Computed values

According to r²SCAN+rVV10, NiO (P4/nmm, tetragonal) has a DOS within ~0.4 eV of E_F of 0.697 states/eV per atom.

According to DFT-r2SCAN, Sc4Mn7Al (P-3m1) (-1% uniaxial strain along [11-20]) has a DOS within ~0.4 eV of E_F of 1.019 states/eV per atom, a strain-induced change in total energy of 0.697 meV per atom and an axial stress under uniaxial loading (tensile positive) of -1.537 GPa.

According to DFT-r2SCAN, MoNbN2 (P321) has a DOS within ~0.4 eV of E_F of 0.496 states/eV per atom.

At the DFT-PBEsol level, Pb3C2Ge (Cmc21, orthorhombic) (at 4 GPa) shows a DOS within ~0.4 eV of E_F of 0.340 states/eV per atom.